{"formula": "trigonal AlInNSb", "sg": "P3m1, trigonal", "case": "+4.5% [11-20]/[1-100] shear strain", "xc": "r2SCAN", "remark": "doubtful", "mean magnitude of the group velocity on the Fermi surface [10⁵ m/s]": 4.788}